DFT results

FeSb2O6 [P42/mnm] by HSE06 -> net spin moment 0.00 μB/atom
Rb2TiCl4F2 [C2/m] by r2SCANh -> net spin moment 0.00 μB/atom
Ti2V [I4/mmm] by r2SCAN -> net spin moment 0.00 μB/atom
Sc2SiAs [Cmcm] by r2SCAN -> net spin moment 0.00 μB/atom
Mg2GeO4 (magnesium orthogermanate) [P-3m1] by r2SCAN -> net spin moment 0.00 μB/atom
Cu8Si [I4/mmm] by optB86b-vdW -> net spin moment 0.00 μB/atom
Ge4SiTe6 [Cc] by r2SCAN+rVV10 -> net spin moment 0.00 μB/atom
PbGe2I6 [P-31m] by HSE06+D3 -> net spin moment 0.00 μB/atom
La4Os6O19 [I23] by r2SCAN -> net spin moment 0.07 μB/atom
Cr2Mn3Ga [P4/mmm] by r2SCAN -> net spin moment 0.82 μB/atom
Zr5BN4 [I4/m] by r2SCAN -> net spin moment 0.00 μB/atom
Ni3SeO6 [R3] by r2SCAN+U -> net spin moment 0.00 μB/atom
Mn3Co3Ga2 [Pmmm] by r2SCAN (remark: the magnetic order is undecided) -> net spin moment 1.92 μB/atom
Ca2InGe2 [P4/mbm] by PBEsol -> net spin moment 0.00 μB/atom
Ag2CuCoO4 [P2/m] by r2SCAN -> net spin moment 0.00 μB/atom
Sc4O [Cmce] by r2SCAN+rVV10 (remark: the magnetic order is undecided) -> net spin moment 0.50 μB/atom